First-principles data

| Crystal | Symmetry | Case | Theory | Remark | Result |
|---|---|---|---|---|---|
| Zn₂HfO₄ | Imma, #74 | - | GW (G0W0@PBE) | - | theoretical widest band gap in the vicinity of the Fermi level 3.701 eV; theoretical HOMO-LUMO gap 3.701 eV |
| Ge2Mg2SeS2Te | Cm | - | GGA-PBEsol | - | hole effective mass (harmonic mean over directions) 0.229 m0; median optical excitation energy 2.680 eV; excess enthalpy over a mechanical mixture of Cm Ge₂Mg₂S₃Te and Cm Ge₂Mg₂Se₃Te 0.806 meV atom⁻¹ |
| Ca₃Ir₂B | C2/c, #15 | neutral vacant Ca site (Va_Ca) (3-fold site), 24-atom simulation cell | HSE | - | density of states N(E) averaged over approximately E_F ± 0.4 eV 0.329 states/eV per atom |
| Ti3AlC | Pm-3m | Sc substituting for Ti, 1 in 24 | HSE | - | substitutional energy 0.27 eV |
| ScNb₂O₆ | P2₁/c, #14 | (001) face, 8.5 Å thick | r²SCAN | - | average nearest-neighbor distance ⟨d_NN⟩ 1.926 Å; film thickness (nucleus to nucleus) 8.060 Å; minimum distance between any two atoms 1.809 Å |
| CaRh₂B₂ | Fddd, #70 | (010) face, 9.2 Å thick | LDA | - | work function φ 4.50 eV |
| Sc₆Ru₅Co | Immm, #71 | neutral Co-on-Ru antisite (Co_Ru) (site 2 of 3), 24-atom simulation cell | r²SCAN | - | average outward breathing displacement of the defect's nearest neighbours -0.006 Å; maximum host-atom displacement Δr_max 0.019 Å |
| Cs₂RbScF₆ | Fm3̄m, #225 | (110) face, 6.6 Å thick | SevenNet-0 (machine-learned potential) | - | surface energy γ 0.26 J/m2 |
| KSr2RuO5 | Immm | (010) surface, 12.2 Å film | PBEsol+DMFT | not the ground state | maximum dynamically screened moment of a d shell in the paramagnetic state 2.367 μB; maximum instantaneous local moment of a d shell 2.680 μB |
| TiRuFeGe | F4̄3m, #216 | Tl at the Ge position (Tl_Ge), 1-in-8 replacement | LDA | doubtful: it includes the strain energy of another functional's geometry | substitutional energy 2.67 eV |
| CsKO | C2/m, #12 | - | MACE-MPA-0 (machine-learned potential) | - | minimum optical phonon frequency ω_min at the Γ point (imaginary modes negative) 43.82 1/cm |
| MnSeF | P3m1, #156 | freestanding sheet, 3-layer stack | HSE | - | density of states N(E) averaged over approximately E_F ± 0.2 eV 0.225 states/eV per atom; spin polarization around the Fermi energy 99.76 %; largest single-site spin moment (m_max) 4.190 μB |
| Pd2CuIn4 | R-3m | neutral Cu-on-Pd antisite, 28-atom cell, from the pure elements | HSE | doubtful: it includes the strain energy of another functional's geometry | E_form 1.23 eV |
| Nb₃CN₂ | P2₁, #4 | - | vdW-DF-cx | doubtful: it includes the strain energy of another functional's geometry | heat of formation -1.26 eV/atom |
| CsRb2BiF6 | R3 | neutral H interstitial, 40-atom cell | LDA | - | theoretical widest band gap in the vicinity of the Fermi level 3.152 eV; theoretical HOMO-LUMO gap 0.000 eV |
| Cd₃ZnTe₄ | Cm, #8 | - | evGW0@r2SCAN | - | theoretical band gap 1.92 eV |
| Hf₃PtSe₈ | C2/m, #12 | - | HSE06+D3 | - | theoretical minimum vertical band gap 1.149 eV |
| K₅PtAgO₂ | P4/mmm, #123 | - | SCAN | doubtful: the gap is so narrow that the bands may be crossed or inverted | theoretical band gap 0.14 eV |
| WMo | P4/nmm, #129 | (100) face, 8.9 Å thick | GGA-PBEsol | doubtful | density of states N(E) averaged over approximately E_F ± 0.2 eV 0.843 states/eV per atom |
| Zr₃NbC₂N₂ | R3̄m, #166 | - | HISS | - | density of states N(E) averaged over approximately E_F ± 0.4 eV 0.254 states/eV per atom |
| rock-salt SnSe | Fm-3m | Zn substituting for Sn, 1 in 16 | r²SCAN | doubtful: the cells may differ in a second way, such as a distortion that only some of them made, so their differences needn't come from the stated change | cell parameter a 6.082 Å; average nearest-neighbor distance at the 6-coordinate dopant site 3.044 Å; per-atom volume change ΔV/V_0 2.763 % |
| CrB-type scandium monosilicide | - | Be at the Si position (Be_Si), 1-in-14 replacement | GGA-PBEsol | - | substitutional energy 1.40 eV |
| lithium bromide | P4₂/mnm, #136 | - | r²SCAN | - | cell parameter a 7.003 Å |
| Sr₂ScO₃Cl | P4/nmm, #129 | neutral interstitial Cu (Cuᵢ), 28-atom simulation cell | r²SCAN | - | maximum host-atom displacement Δr_max 0.281 Å |